{"compound": "Nb3B4", "space_group": "Immm", "method": "RPBE", "remark": "not checked against measurements", "total Fermi surface area, summed over both spins [Å⁻²]": 29.0, "mean Fermi velocity v_F [×10⁵ m/s]": 6.80, "N(E_F) [states/(eV atom)]": 0.303}
{"compound": "LiRh3", "space_group": "Imm2", "method": "r²SCAN + spin-orbit coupling", "remark": "not checked against measurements", "total Fermi surface area, summed over both spins [Å⁻²]": 46.1, "mean Fermi velocity v_F [×10⁵ m/s]": 5.71, "N(E_F) [states/(eV atom)]": 0.800}
{"compound": "Lu2Au2In", "space_group": "P4/mbm", "method": "DFT-r2SCAN", "remark": "not checked against measurements; the lattice has imaginary phonons at 295 K in one or more functionals", "total Fermi surface area, summed over both spins [Å⁻²]": 19.4, "mean Fermi velocity v_F [×10⁵ m/s]": 6.24, "N(E_F) [states/(eV atom)]": 0.503}
{"compound": "Ta3B4", "space_group": "Immm", "method": "r²SCAN + spin-orbit coupling", "remark": "not checked against measurements", "total Fermi surface area, summed over both spins [Å⁻²]": 27.2, "mean Fermi velocity v_F [×10⁵ m/s]": 7.69, "N(E_F) [states/(eV atom)]": 0.247}
{"compound": "tetragonal molybdenum monoboride", "method": "DFT-HSE06", "remark": "not checked against measurements", "total Fermi surface area, summed over both spins [Å⁻²]": 29.0, "mean Fermi velocity v_F [×10⁵ m/s]": 7.47, "N(E_F) [states/(eV atom)]": 0.268}